DFT results

compound & symmetry & method & remark & formation energy [eV per atom] \\
\hline
yttrium indium gallium nitride YInGa₂N₄ & P2/m, No. 10 & PET-MAD-S 1.6 (machine-learned potential) & - & -0.52 \\
Cs₂Pb₂Cl₅Br & Cmmm, No. 65 & LDA & doubtful: it includes the strain energy of another functional's geometry & -1.76 \\
tantalum molybdenum nitride TaMoN₂ & P6̄m2, No. 187 & PBE & - & -0.70 \\
CdSnSbBi & Pmm2, No. 25 & rev-vdW-DF2 & - & 0.05 \\
ordered AlSb₀.₅As₀.₅ & F4̄3m, No. 216 & LDA & doubtful: it includes the strain energy of another functional's geometry & -0.29 \\
scandium gallium aluminum nitride Sc₂GaAlN₄ & Imm2, No. 44 & PBEsol & - & -1.33 \\
Be3ZnO3Se & Pm & PBEsol & - & -1.84 \\
strontium beryllium sulfide SrBeS₄ & P2₁/c, No. 14 & PBE & - & -0.77 \\
AuScTi2O6 & Pmm2 & SevenNet-0 (machine-learned potential) & - & -2.46 \\
ordered Hg₀.₅Zn₀.₅S & P3m1, No. 156 & LDA & - & -0.53 \\
TaNb2N3 & Immm & PBEsol & - & -1.37 \\
molybdenum rhenium sulfide MoReS₄ & R3m, No. 160 & rev-vdW-DF2 & - & -0.71 \\